Computed values

Crystal & Space group & Theory & Result \\
\hline
Sn$_7$Ru$_3$ & Im$\bar{3}$m, no. 229 & r²SCAN & states at the Fermi level per eV per atom of its element (Ru 4d) 0.46; states at the Fermi level per eV per atom of its element (Sn 5s) 0.061; states at the Fermi level per eV per atom of its element (Sn 5p) 0.32 \\
Sm2Ru3Si5 & P4/mnc & r²SCAN & states at the Fermi level per eV per atom of its element (Sm 5d) 0.29; states at the Fermi level per eV per atom of its element (Ru 4d) 0.37; states at the Fermi level per eV per atom of its element (Si 3p) 0.15 \\
Sn$_6$Ag$_6$La & Immm, no. 71 & r²SCAN & states at the Fermi level per eV per atom of its element (La 5d) 0.56; states at the Fermi level per eV per atom of its element (La 4f) 0.15; states at the Fermi level per eV per atom of its element (Ag 4d) 0.053; states at the Fermi level per eV per atom of its element (Sn 5s) 0.085; states at the Fermi level per eV per atom of its element (Sn 5p) 0.37 \\
GaGe$_2$Bi & I$\bar{4}$2d, no. 122 & r²SCAN+rVV10 & states at the Fermi level per eV per atom of its element (Ga 4s) 0.008; states at the Fermi level per eV per atom of its element (Ga 4p) 0.049; states at the Fermi level per eV per atom of its element (Ge 4s) 0.012; states at the Fermi level per eV per atom of its element (Ge 4p) 0.073; states at the Fermi level per eV per atom of its element (Bi 6s) 0.015; states at the Fermi level per eV per atom of its element (Bi 6p) 0.044 \\